Relaxed structures from a DFT study of SiH2I2 adsorbed on 4H-SiC(0001), with one H on each top Si atom

They can include metastable forms and reference structures, such as a clean host or a free molecule. Learned potentials proposed many of the starting structures, and made any amorphous part.

A slab (C48H26I2Si49), relaxed in r2SCAN+rVV10 with the first 36 atoms held:
125
Lattice="10.6518 0 0 -5.3259 9.2248 0 0 0 32" pbc="T T F"
H 0 0 5
H 5.326 0 5
H 2.663 1.537 5
H 7.989 1.537 5
H 0 3.075 5
H 5.326 3.075 5
H -2.663 4.612 5
H 2.663 4.612 5
H 0 6.15 5
H 5.326 6.15 5
H -2.663 7.687 5
H 2.663 7.687 5
C 0 0 6.098
C 5.326 0 6.098
C 2.663 1.537 6.098
C 7.989 1.537 6.098
C 0 3.075 6.098
C 5.326 3.075 6.098
C -2.663 4.612 6.098
C 2.663 4.612 6.098
C 0 6.15 6.098
C 5.326 6.15 6.098
C -2.663 7.687 6.098
C 2.663 7.687 6.098
Si 3.551 0 6.729
Si 8.877 0 6.729
Si 0.888 1.537 6.729
Si 6.213 1.537 6.729
Si -1.775 3.075 6.729
Si 3.551 3.075 6.729
Si 0.888 4.612 6.729
Si 6.213 4.612 6.729
Si -1.775 6.15 6.729
Si 3.551 6.15 6.729
Si -4.438 7.687 6.729
Si 0.888 7.687 6.729
C 3.551 0 8.617
C 8.877 0 8.617
C 0.888 1.537 8.617
C 6.214 1.537 8.617
C -1.775 3.075 8.617
C 3.551 3.075 8.617
C 0.888 4.612 8.617
C 6.214 4.612 8.617
C -1.775 6.149 8.617
C 3.551 6.15 8.617
C -4.438 7.687 8.617
C 0.888 7.687 8.617
Si 0 -0.001 9.246
Si 5.326 0 9.246
Si 2.663 1.537 9.246
Si 7.989 1.537 9.246
Si 0 3.075 9.245
Si 5.326 3.074 9.246
Si -2.663 4.612 9.245
Si 2.663 4.612 9.246
Si 0 6.149 9.246
Si 5.326 6.149 9.246
Si -2.663 7.687 9.246
Si 2.663 7.687 9.246
C 0 -0.001 11.129
C 5.326 0 11.13
C 2.663 1.537 11.129
C 7.989 1.537 11.129
C 0 3.075 11.129
C 5.326 3.074 11.13
C -2.663 4.612 11.129
C 2.663 4.612 11.129
C 0 6.15 11.129
C 5.326 6.149 11.129
C -2.663 7.687 11.129
C 2.663 7.687 11.129
Si 1.776 -0.001 11.764
Si 7.101 -0.001 11.764
Si -0.887 1.537 11.762
Si 4.438 1.537 11.765
Si 1.776 3.074 11.764
Si 7.101 3.074 11.764
Si -0.888 4.612 11.763
Si 4.439 4.612 11.764
Si -3.55 6.149 11.764
Si 1.775 6.15 11.764
Si -0.887 7.687 11.764
Si 4.438 7.686 11.763
C 7.101 -0.001 13.657
C -0.888 1.537 13.653
C 4.438 1.537 13.658
C 1.776 3.075 13.656
C 7.101 3.074 13.657
C -0.888 4.612 13.654
C 4.439 4.612 13.655
C -3.55 6.149 13.655
C 1.776 6.15 13.656
C -0.887 7.687 13.656
C 4.438 7.686 13.655
C -3.55 9.224 13.656
Si 0 -0.001 14.269
Si 5.326 -0.001 14.274
Si 2.662 1.537 14.276
Si 7.99 1.537 14.27
Si 0 3.074 14.27
Si 5.326 3.075 14.274
Si -2.662 4.612 14.272
Si 2.664 4.612 14.272
Si 0 6.149 14.273
Si 5.327 6.149 14.273
Si -2.662 7.686 14.273
Si 2.664 7.687 14.273
H 10.648 0 15.759
H 2.657 1.538 15.766
H 7.993 1.536 15.762
H -0.003 3.075 15.759
H 5.325 3.076 15.764
H -2.661 4.612 15.764
H 2.668 4.615 15.761
H 0 6.146 15.764
H 5.326 6.15 15.764
H -2.659 7.683 15.761
H 2.666 7.688 15.764
H 0 9.223 15.765
H -0.784 1.57 17.716
I 1.458 3.635 18.751
I -3.786 8.82 18.754
Si 0.141 1.589 18.867
H -0.578 1.572 20.155

A slab (C48H26I2Si49), relaxed in r2SCAN+rVV10 with the first 36 atoms held:
125
Lattice="10.6518 0 0 -5.3259 9.2248 0 0 0 32" pbc="T T F"
H 0 0 5
H 5.326 0 5
H 2.663 1.537 5
H 7.989 1.537 5
H 0 3.075 5
H 5.326 3.075 5
H -2.663 4.612 5
H 2.663 4.612 5
H 0 6.15 5
H 5.326 6.15 5
H -2.663 7.687 5
H 2.663 7.687 5
C 0 0 6.098
C 5.326 0 6.098
C 2.663 1.537 6.098
C 7.989 1.537 6.098
C 0 3.075 6.098
C 5.326 3.075 6.098
C -2.663 4.612 6.098
C 2.663 4.612 6.098
C 0 6.15 6.098
C 5.326 6.15 6.098
C -2.663 7.687 6.098
C 2.663 7.687 6.098
Si 3.551 0 6.729
Si 8.877 0 6.729
Si 0.888 1.537 6.729
Si 6.213 1.537 6.729
Si -1.775 3.075 6.729
Si 3.551 3.075 6.729
Si 0.888 4.612 6.729
Si 6.213 4.612 6.729
Si -1.775 6.15 6.729
Si 3.551 6.15 6.729
Si -4.438 7.687 6.729
Si 0.888 7.687 6.729
C 3.551 0 8.617
C 8.877 0 8.617
C 0.888 1.537 8.617
C 6.214 1.537 8.617
C -1.775 3.075 8.617
C 3.551 3.075 8.617
C 0.888 4.612 8.617
C 6.214 4.612 8.617
C -1.775 6.15 8.617
C 3.551 6.15 8.617
C -4.438 7.687 8.617
C 0.888 7.687 8.617
Si 0 0 9.246
Si 5.326 0 9.246
Si 2.663 1.537 9.246
Si 7.989 1.537 9.246
Si 0 3.075 9.246
Si 5.326 3.075 9.246
Si -2.663 4.612 9.246
Si 2.663 4.612 9.246
Si 0 6.15 9.246
Si 5.326 6.15 9.246
Si -2.663 7.687 9.246
Si 2.663 7.687 9.246
C 0 0 11.129
C 5.326 -0.001 11.129
C 2.663 1.537 11.129
C 7.989 1.537 11.129
C 0 3.075 11.13
C 5.326 3.075 11.129
C -2.663 4.612 11.129
C 2.663 4.612 11.13
C 0 6.15 11.13
C 5.326 6.15 11.13
C -2.663 7.687 11.129
C 2.663 7.687 11.13
Si 1.775 0 11.763
Si 7.102 0 11.764
Si -0.888 1.537 11.764
Si 4.439 1.537 11.762
Si 1.775 3.075 11.764
Si 7.102 3.075 11.763
Si -0.888 4.612 11.764
Si 4.438 4.612 11.764
Si -3.55 6.15 11.764
Si 1.776 6.149 11.765
Si -0.887 7.687 11.764
Si 4.438 7.688 11.764
C 1.775 -0.001 13.655
C 7.101 0 13.657
C -0.888 1.537 13.656
C 4.439 1.537 13.653
C 1.775 3.075 13.657
C 7.102 3.075 13.655
C -0.888 4.613 13.655
C 4.439 4.612 13.657
C 1.776 6.149 13.658
C -3.55 6.15 13.656
C -0.887 7.687 13.657
C 4.438 7.688 13.655
Si 0 0 14.273
Si 5.326 0 14.271
Si 2.664 1.537 14.27
Si 7.989 1.538 14.273
Si -0.001 3.075 14.273
Si 5.326 3.074 14.27
Si -2.663 4.612 14.273
Si 2.664 4.612 14.276
Si 0 6.149 14.274
Si 5.326 6.151 14.273
Si -2.663 7.687 14.273
Si 2.664 7.687 14.274
H 0.002 0.002 15.764
H 5.325 0.002 15.762
H 2.666 1.533 15.76
H 7.988 1.539 15.764
H -0.007 3.077 15.761
H 5.328 3.07 15.76
H 2.666 4.609 15.767
H 7.987 4.612 15.764
H 0 6.148 15.765
H 5.328 6.157 15.761
H -2.664 7.689 15.764
H 2.665 7.687 15.765
H 4.398 1.62 17.74
I 1.513 2.621 18.766
I 5.026 4.608 18.77
Si 3.939 2.429 18.887
H 4.292 1.803 20.175

A slab (C48H26I2Si49), relaxed in r2SCAN+rVV10 with the first 36 atoms held:
125
Lattice="10.6518 0 0 -5.3259 9.2248 0 0 0 32" pbc="T T F"
H 0 0 5
H 5.326 0 5
H 2.663 1.537 5
H 7.989 1.537 5
H 0 3.075 5
H 5.326 3.075 5
H -2.663 4.612 5
H 2.663 4.612 5
H 0 6.15 5
H 5.326 6.15 5
H -2.663 7.687 5
H 2.663 7.687 5
C 0 0 6.098
C 5.326 0 6.098
C 2.663 1.537 6.098
C 7.989 1.537 6.098
C 0 3.075 6.098
C 5.326 3.075 6.098
C -2.663 4.612 6.098
C 2.663 4.612 6.098
C 0 6.15 6.098
C 5.326 6.15 6.098
C -2.663 7.687 6.098
C 2.663 7.687 6.098
Si 3.551 0 6.729
Si 8.877 0 6.729
Si 0.888 1.537 6.729
Si 6.213 1.537 6.729
Si -1.775 3.075 6.729
Si 3.551 3.075 6.729
Si 0.888 4.612 6.729
Si 6.213 4.612 6.729
Si -1.775 6.15 6.729
Si 3.551 6.15 6.729
Si -4.438 7.687 6.729
Si 0.888 7.687 6.729
C 3.551 0 8.617
C 8.877 0 8.617
C 0.888 1.537 8.617
C 6.214 1.537 8.617
C -1.775 3.075 8.617
C 3.551 3.075 8.617
C 0.888 4.612 8.617
C 6.213 4.612 8.617
C -1.775 6.15 8.617
C 3.551 6.15 8.617
C -4.438 7.687 8.617
C 0.888 7.687 8.617
Si 0 0 9.246
Si 5.326 0 9.246
Si 2.663 1.537 9.246
Si 7.989 1.537 9.246
Si 0 3.075 9.246
Si 5.326 3.074 9.246
Si -2.663 4.612 9.246
Si 2.663 4.612 9.246
Si 0 6.15 9.246
Si 5.326 6.15 9.246
Si -2.663 7.687 9.246
Si 2.663 7.687 9.246
C 0 0 11.129
C 5.326 0 11.13
C 2.663 1.537 11.13
C 7.989 1.537 11.13
C 0 3.075 11.129
C 5.326 3.074 11.129
C -2.663 4.612 11.129
C 2.663 4.612 11.129
C 0 6.15 11.13
C 5.326 6.149 11.129
C -2.663 7.687 11.13
C 2.663 7.687 11.13
Si 1.776 0 11.764
Si 7.101 0 11.765
Si -0.887 1.537 11.764
Si 4.438 1.537 11.765
Si 1.775 3.075 11.764
Si 7.101 3.075 11.764
Si -0.888 4.612 11.763
Si 4.438 4.611 11.763
Si -3.55 6.15 11.764
Si 1.775 6.149 11.764
Si -0.888 7.687 11.765
Si 4.438 7.687 11.764
C 1.775 0 13.657
C 7.102 0 13.658
C -0.887 1.537 13.656
C 4.438 1.537 13.658
C 1.775 3.074 13.656
C 7.101 3.075 13.657
C -0.888 4.613 13.654
C 4.438 4.611 13.654
C -3.551 6.149 13.655
C 1.775 6.149 13.657
C -0.888 7.687 13.658
C 4.439 7.687 13.656
Si 0 -0.001 14.272
Si 5.326 0 14.274
Si 2.662 1.537 14.275
Si 7.99 1.538 14.272
Si 0 3.076 14.271
Si 5.325 3.075 14.273
Si -2.663 4.613 14.273
Si 2.663 4.611 14.273
Si 0 6.149 14.273
Si 5.326 6.147 14.271
Si -2.664 7.687 14.275
Si 2.664 7.686 14.273
H 0.002 -0.001 15.764
H 5.328 0 15.765
H 2.662 1.537 15.765
H 7.993 1.54 15.764
H -0.004 3.082 15.759
H 5.325 3.077 15.764
H -2.662 4.613 15.764
H 2.665 4.611 15.764
H 0 6.146 15.764
H 5.322 6.142 15.758
H -2.666 7.687 15.766
H 2.667 7.684 15.764
H 8.779 0.028 17.798
I 0.488 1.968 18.831
Si 9.704 0.003 18.949
I 5.67 7.165 18.855
H 8.977 0.036 20.233
